Calculations on ordered SrSi0.5Ge0.5H6 (R-3m, No. 166) with GGA-PBEsol (remark: doubtful) yield a direction-averaged hole mass m_h (harmonic mean) of 0.597 m_e.
With WC, we obtain for Pb4SnSe2Te3 (Imm2) (remark: doubtful) a direction-averaged hole mass m_h (harmonic mean) of 0.098 m_e.
With GGA-PBEsol, we obtain for Nb2SbO7F (Cmmm, No. 65) ((001)-plane biaxial strain: -1.5%) a direction-averaged hole mass m_h (harmonic mean) of 2.127 m_e, a strain energy of 10.80 meV atom⁻¹ and an average in-plane stress (σ_xx + σ_yy)/2 (tensile > 0) of -9.459 GPa.
With r2SCAN+D3(BJ), we obtain for C8H6O4S2W (P-1) (at 1 GPa) (remark: doubtful: the cell isn't fully relaxed) a direction-averaged hole mass m_h (harmonic mean) of 3.408 m_e.
Calculations on Be4ZnTe5 (I-4m2, No. 119) with GGA-PBEsol yield a direction-averaged hole mass m_h (harmonic mean) of 0.285 m_e, a G_Hill of 36.11 GPa, an E_VRH of 89.78 GPa, a C11 of 112.1 GPa and a C12 of 21.24 GPa.
Calculations on MgCN2 (magnesium cyanamide) (R-3m, No. 166) (under uniaxial strain of -1% in the [0001] direction) with vdW-DF-cx yield a direction-averaged hole mass m_h (harmonic mean) of 1.221 m_e, a strain energy of 1.181 meV atom⁻¹ and a longitudinal stress in uniaxial tension (+) or compression (−) of -3.381 GPa.
Calculations on BaMgLa2O5 (Immm, No. 71) with r2SCAN meta-GGA (remark: doubtful) yield a direction-averaged hole mass m_h (harmonic mean) of 2.034 m_e.
With r2SCAN meta-GGA, we obtain for Pb2Zn2SSe3 (R3m) a direction-averaged hole mass m_h (harmonic mean) of 0.584 m_e.
Calculations on SrLiAs (P63/mmc, No. 194) with r2SCAN+rVV10 yield a direction-averaged hole mass m_h (harmonic mean) of 0.281 m_e.
Calculations on MgZn5Se2Te4 (P3m1, No. 156) ((0001)-plane biaxial strain: +2.4%) with r2SCAN meta-GGA yield a direction-averaged hole mass m_h (harmonic mean) of 0.337 m_e, a strain energy of 9.397 meV atom⁻¹ and an average in-plane stress (σ_xx + σ_yy)/2 (tensile > 0) of 2.262 GPa.
With GGA-PBEsol, we obtain for MgPb2ZnTe4 (Pmm2) (remark: doubtful) a direction-averaged hole mass m_h (harmonic mean) of 0.392 m_e.
Calculations on ZrSn2SSe5 (P3m1, No. 156) with DFT-LDA yield a direction-averaged hole mass m_h (harmonic mean) of 0.794 m_e.
Calculations on SrGeTe2 (P4/mmm, No. 123) (with the lattice vectors of CaGeTe2) with GGA-PBEsol (remark: doubtful) yield a direction-averaged hole mass m_h (harmonic mean) of 0.116 m_e.
With r2SCAN+D3(BJ), we obtain for C6H16O4P2 (P-1, No. 2) (at 2 GPa) (remark: doubtful) a direction-averaged hole mass m_h (harmonic mean) of 1.482 m_e.
With LAK, we obtain for CO2 (P42/mnm) (remark: doubtful) a direction-averaged hole mass m_h (harmonic mean) of 2.948 m_e.
With r2SCAN+D3(BJ), we obtain for PbRuO3 (P21/m, No. 11) (at 8 GPa) (remark: doubtful: the gap is so narrow that the bands may be inverted) a direction-averaged hole mass m_h (harmonic mean) of 0.419 m_e.
With r2SCAN+rVV10, we obtain for C16H4F6P2Te2 (P-1) a direction-averaged hole mass m_h (harmonic mean) of 1.406 m_e.
Calculations on Li2AuTaSe2S2 (Fmm2, No. 42) with GGA-PBEsol (remark: doubtful) yield a direction-averaged hole mass m_h (harmonic mean) of 1.110 m_e.
Calculations on ThZrTiO6 (Cm, No. 8) (under uniaxial strain of -1.6% in the [100] direction) with r2SCAN meta-GGA yield a direction-averaged hole mass m_h (harmonic mean) of 1.571 m_e, a strain energy of 1.636 meV atom⁻¹ and a longitudinal stress in uniaxial tension (+) or compression (−) of -2.356 GPa.
With N12, we obtain for KBaAs (P-62m) a direction-averaged hole mass m_h (harmonic mean) of 0.192 m_e, a G_Hill of 11.83 GPa, an E_VRH of 30.49 GPa, a C11 of 37.73 GPa and a C12 of 20.32 GPa.
With HSE06 hybrid DFT, we obtain for MgAsP (Pna21) (remark: doubtful) a direction-averaged hole mass m_h (harmonic mean) of 0.861 m_e.
Calculations on C3BrN (P21/m, No. 11) (at 8 GPa) with r2SCAN+D3(BJ) (remark: doubtful) yield a direction-averaged hole mass m_h (harmonic mean) of 0.843 m_e.
With r2SCAN+rVV10, we obtain for ordered TaPdAl0.5In0.5 (P-4m2, No. 115) (remark: doubtful) a direction-averaged hole mass m_h (harmonic mean) of 0.154 m_e.
With r2SCAN meta-GGA, we obtain for CSe2 (carbon diselenide) (R-3c, No. 167) (at 1 GPa) a direction-averaged hole mass m_h (harmonic mean) of 1.494 m_e and a median photon energy hν for optical transitions of 3.683 eV.